Simulation summary

compound	case	method	remark	infrared band strength per cell for out-of-plane polarisation [km/mol]
H-terminated Si(100)-(2×1) (one H per dimer atom)	band of the C-C stretch of CH bonded to two C and Hf (2 modes per cell) at the reacting site after the step Si-H* + HfCp(NMe2)3 → Si-Hf(C5H5)(NMe2)2* + HNMe2, slab model with a cell area of 1.2 nm²	r2SCAN+rVV10	not checked against measurements; this method's intensities are noisy on Si and Ge, and weak ones by twofold or more; the product may have lower forms	0.3
Q³ α-cristobalite SiO2(101) surface (4.9 SiOH nm⁻²)	band of the rock of CH3 bonded to N (mixed with the antisymmetric deformation of CH3 bonded to N; N-C stretch of CH3 bonded to N; the highest in wavenumber of 3 such; one mode per cell) at the reacting site after the step O-Hf(C5H5)(NMe2)2* → O-HfH(C5H5)(NMe2)* + MeN=CH2 (earlier: HfCp(NMe2)3 binds at O-H and loses NMe2 as HNMe2), slab model with a cell area of 1.6 nm²	PBEsol	not checked against measurements; the product may have lower forms	13